Computed values

1. Sn-O scission by H$_{3}$PO$_{4}$(aq) in Sn(CH$_{3}$)(OH)$_{2}$-OSn(OH)$_{2}$CH$_{3}$ (Sn-oxo resist cluster model), plus 3 explicit H2O, etchant conc. 1 M, route beginning with attachment of the incoming group to the metal: ωB97M-V/SMD//B3LYP-D4 (remark: this method missed its lab check; includes the metal's uptake of water; the metal may hold too few waters; forms with a further bridge, which can be much lower, were left out) electronic energy change on forming the reactant complex from the isolated reactants -122.4 kJ/mol, ΔE$_{elec}$ (separated reactants → INT, bond intact, new metal-bound group other than H2O) -137.1 kJ/mol, electronic energy of the product complex relative to the isolated reactants -123.4 kJ/mol
2. reaction of the silicon oxynitride model cluster Si(OH)$_{3}$-OSi(NH$_{2}$)$_{3}$ with aqueous OH⁻ to break the Si–O bond, microsolvated by 3 extra waters, 1 mol/L etchant, associative route: ωB97M-V/SMD//B3LYP-D4 (remark: this method missed its lab check) electronic energy change on forming the reactant complex from the isolated reactants -96.7 kJ/mol, ΔE‡_el (separated reactants → TS1, Si-O bond formation) -35.2 kJ/mol, E$_{el}$(adduct intermediate) − E$_{el}$(separated reactants) -74.9 kJ/mol, electronic energy of TS2 (Si-O bond cleavage) relative to the separated reactants -57.3 kJ/mol, electronic energy of the product complex relative to the isolated reactants -91.2 kJ/mol
3. reaction of H$_{3}$O⁺(aq) with the low-k SiOCH model cluster Si(CH$_{3}$)(OH)$_{2}$-CH$_{3}$ that hydrolyzes the Si–C bond, 3 more waters included explicitly, 1 mol dm⁻³ etchant, proceeds dissociatively: ωB97M-V/SMD//B3LYP-D4 (remark: this method missed its lab check; probably too high, as the hydronium must stay beside the bond) electronic energy change on forming the reactant complex from the isolated reactants -37.8 kJ/mol, electronic energy of the first transition state relative to the separated reactants (Si-C breaks and H transfer) 101.8 kJ/mol, electronic energy of the intermediate relative to the separated reactants (with the bond broken and nothing in its place) 59.2 kJ/mol, electronic energy of the product complex relative to the isolated reactants -117.8 kJ/mol
4. aqueous-phase scission of the cadmium–sulfur bond in Cd(OH)(H$_{2}$O)$_{2}$-SH (a molecular model for CdS) by HCl, route starting with metal binding of the new group, in 1 M pre-associated etchant with 3 extra explicit solvent waters: ωB97M-V/SMD//B3LYP-D4 (remark: this method missed its lab check; includes the metal's uptake of water; the metal may hold too few waters) electronic energy change on forming the reactant complex from the isolated reactants -149.1 kJ/mol, ΔE‡_el (separated reactants → TS1, Cd-Cl bond formation) -138.4 kJ/mol, ΔE$_{elec}$ (separated reactants → INT, bond intact, new metal-bound group other than H2O) -166.8 kJ/mol, electronic energy of TS2 (Cd-S bond cleavage) relative to the separated reactants -105.9 kJ/mol, electronic energy of the product complex relative to the isolated reactants -112.3 kJ/mol
5. the aqueous cleavage of the Ti-N bond of TiF3-NHTi(OH)3 (a cluster model of the oxidised surface of a nitride of Ti) by OH⁻, 3 further explicit waters, etchant at 1 mol/L, hydrolysis: ωB97M-V/SMD//B3LYP-D4 (remark: this method missed its lab check; includes the metal's uptake of water; the metal may hold too few waters; forms with a further bridge, which can be much lower, were left out) electronic energy change on forming the reactant complex from the isolated reactants -246.8 kJ/mol, electronic energy of the product complex relative to the isolated reactants -288.8 kJ/mol
6. oxidation of the Al–As bond in the AlAs cluster model AlCl2(H2O)-AsH2 by Br2 in aqueous solution, 3 further explicit waters, etchant at 1 mol/L, multistep oxidation: ωB97M-V/SMD//B3LYP-D4 (remark: this method missed its lab check; includes the metal's uptake of water; the metal may hold too few waters) electronic energy change on forming the reactant complex from the isolated reactants -62.2 kJ/mol, electronic energy of the intermediate relative to the separated reactants (with the bond whole and no new group other than water on the metal after the oxidant has split) -331.5 kJ/mol, electronic energy of TS2 (Al-As bond cleavage) relative to the separated reactants -325.5 kJ/mol, electronic energy of the product complex relative to the isolated reactants -373.7 kJ/mol
7. the aqueous cleavage of the Ge-Ge bond of GeH-Ge at a corner of a ten-atom cage cut from germanium and capped with H, as on a (111) face (a cluster model of germanium) by F⁻, 3 further explicit waters, etchant at 1 mol/L, direct path with no adduct: ωB97M-V/SMD//B3LYP-D4 (remark: this method missed its lab check) electronic energy change on forming the reactant complex from the isolated reactants -33.1 kJ/mol, electronic energy ΔE of the intermediate (scissile bond broken, incoming group attached to the center) with respect to the free reactants 69.0 kJ/mol, second-TS electronic energy referenced to the separated reactants, Ge-O forms and H transfer 111.9 kJ/mol, electronic energy of the product complex relative to the isolated reactants 28.6 kJ/mol
8. oxidation of SiF$_{3}$-CH$_{2}$SiH$_{3}$ at the Si-C bond by CH₃CO₃H in water (a cluster model of SiC or SiCO), extra explicit H2O: 3, etchant: 1 mol/L, reaction type: multistep oxidation: ωB97M-V/SMD//B3LYP-D4 (remark: this method missed its lab check) electronic energy change on forming the reactant complex from the isolated reactants -27.9 kJ/mol, electronic energy of the first transition state relative to the separated reactants (2 Si-O bonds form and H transfer) 14.6 kJ/mol, E$_{el}$(adduct intermediate) − E$_{el}$(separated reactants) -23.7 kJ/mol, electronic energy of the product complex relative to the isolated reactants -356.7 kJ/mol
9. H$_{3}$PO$_{4}$-promoted hydrolytic cleavage of the Si–O bond of Si(OH)$_{3}$-OSi(NH$_{2}$)$_{3}$ (a cluster representing silicon oxynitride) in water, microsolvated by 3 extra waters, 1 mol/L etchant, associative route: ωB97M-V/SMD//B3LYP-D4 (remark: this method missed its lab check) electronic energy change on forming the reactant complex from the isolated reactants -94.1 kJ/mol, electronic energy of the first saddle point (Si–O bond making with 2 H transfers) relative to the separated-reactant asymptote -28.2 kJ/mol, electronic energy of adduct IM1 with respect to the separated reactants -48.6 kJ/mol, electronic energy of TS2 (2 H transfers) relative to the separated reactants -15.4 kJ/mol, E$_{el}$(INT2, adduct) − E$_{el}$(separated reactants) -18.9 kJ/mol, third-step (Si–O bond scission) transition-state electronic energy relative to the reactants at infinite separation -10.3 kJ/mol
10. the aqueous oxidation of the Ge-Si bond of Ge(OH)3-SiH3 (a cluster model of SiGe) by H2O2 with NH3, 3 further explicit waters, etchant at 1 mol/L, its parts already together, multistep oxidation: ωB97M-V/SMD//B3LYP-D4 (remark: this method missed its lab check) electronic energy change on forming the reactant complex from the isolated reactants -51.0 kJ/mol, ΔE‡_el (separated reactants → TS1, Si-O bond formation) -35.6 kJ/mol, electronic energy of the first intermediate relative to the separated reactants (with the bond whole) -43.3 kJ/mol, electronic energy of the second intermediate relative to the separated reactants (with the bond broken and nothing in its place) -102.9 kJ/mol, electronic energy of the third transition state relative to the separated reactants (Ge-O forms, O-O breaks and 2 H transfers) -30.3 kJ/mol, electronic energy of the product complex relative to the isolated reactants -515.6 kJ/mol
11. H$_{2}$PO$_{4}$⁻ attack in water that opens the Si(OH)$_{2}$O(SiH$_{2}$O) ring (a cluster mimicking strained SiO$_{2}$) at the Si–O bond of Si(OH)$_{2}$-O, microsolvated by 3 extra waters, 1 mol/L etchant, associative route: ωB97M-V/SMD//B3LYP-D4 (remark: this method missed its lab check) electronic energy change on forming the reactant complex from the isolated reactants -58.7 kJ/mol, ΔE‡_el (separated reactants → TS1, Si-O bond formation) -53.9 kJ/mol, E$_{el}$(adduct intermediate) − E$_{el}$(separated reactants) -84.1 kJ/mol, electronic energy of TS2 (Si-O bond cleavage) relative to the separated reactants -70.5 kJ/mol, electronic energy of the product complex relative to the isolated reactants -158.2 kJ/mol
12. Sc–O bond cleavage in ScCl$_{2}$(H$_{2}$O)-OSc(OH)$_{2}$(H$_{2}$O) (a cluster model of Sc$_{2}$O$_{3}$) by HF$_{2}$⁻ in aqueous solution, plus 3 explicit H2O, etchant conc. 1 M, route beginning with attachment of the incoming group to the metal: ωB97M-V/SMD//B3LYP-D4 (remark: this method missed its lab check; includes the metal's uptake of water; the metal may hold too few waters; forms with a further bridge, which can be much lower, were left out) electronic energy change on forming the reactant complex from the isolated reactants -194.5 kJ/mol, ΔE‡_el (separated reactants → TS1, Sc-F bond formation) -151.2 kJ/mol, electronic energy of the 1st intermediate (target bond intact, non-water ligand added to the metal) minus the sum of the electronic energies of the isolated reactants -240.6 kJ/mol, second-transition-state electronic energy ΔE measured from the isolated reactants (Sc–F bond making) -196.0 kJ/mol, electronic energy of the second intermediate (bond intact, new non-water ligand on the metal) relative to separated reactants -263.2 kJ/mol, ΔE(TS3) vs. separated reactants (2 H transfers) -208.7 kJ/mol
13. Ge(SiH$_{3}$)$_{3}$-SiH$_{3}$ + NH$_{4}$⁺/F⁻ (aqueous Ge–Si cleavage, SiGe cluster model), extra explicit H2O: 3, etchant: 1 mol/L, preassociated, pathway: direct, no adduct: ωB97M-V/SMD//B3LYP-D4 (remark: this method missed its lab check) electronic energy change on forming the reactant complex from the isolated reactants -25.5 kJ/mol, electronic energy of the first transition state relative to the separated reactants (Ge-F forms, Ge-O forms and Ge-Si breaks) 137.1 kJ/mol, electronic energy ΔE of the intermediate (scissile bond broken, incoming group attached to the center) with respect to the free reactants 127.7 kJ/mol, electronic energy of TS2 (H transfer) relative to the separated reactants 154.0 kJ/mol, electronic energy of the product complex relative to the isolated reactants 16.7 kJ/mol
14. wet-etch step hydrolysing the Ge-H bond of GeH$_{2}$(GeH$_{3}$)-H (Ge cluster model) with water and assisting NH$_{3}$, 1 M etchant, +3 explicit H2O, direct reaction, no adduct formed: ωB97M-V/SMD//B3LYP-D4 (remark: this method missed its lab check) electronic energy change on forming the reactant complex from the isolated reactants -23.9 kJ/mol, electronic energy of the transition state relative to the separated reactants (Ge-O forms, Ge-H breaks and H transfer) 109.8 kJ/mol, electronic energy of the product complex relative to the isolated reactants -0.1 kJ/mol
15. In–N bond cleavage in In(NH$_{2}$)$_{2}$(NH$_{3}$)-NHIn(NH$_{2}$)$_{2}$(NH$_{3}$) (a cluster model of InN) by HF$_{2}$⁻ in aqueous solution, plus 3 explicit H2O, etchant conc. 1 M, route beginning with attachment of the incoming group to the metal: ωB97M-V/SMD//B3LYP-D4 (remark: this method missed its lab check; includes the metal's uptake of water; the metal may hold too few waters; forms with a further bridge, which can be much lower, were left out) electronic energy change on forming the reactant complex from the isolated reactants -280.5 kJ/mol, ΔE‡_el (separated reactants → TS1, In-F bond formation) -265.9 kJ/mol, ΔE$_{elec}$ (separated reactants → INT, bond intact, new metal-bound group other than H2O) -284.8 kJ/mol, electronic energy of TS2 (In-N bond cleavage) relative to the separated reactants -230.1 kJ/mol, electronic energy of the product complex relative to the isolated reactants -263.1 kJ/mol
16. aqueous cleavage of the Ge-O bond of GeH2(GeH3)-OH (a cluster model of germanium) by HF with H3O⁺, associative reaction path, 1 M etchant as a preformed complex, 3 added explicit waters: ωB97M-V/SMD//B3LYP-D4 (remark: this method missed its lab check) electronic energy change on forming the reactant complex from the isolated reactants -43.1 kJ/mol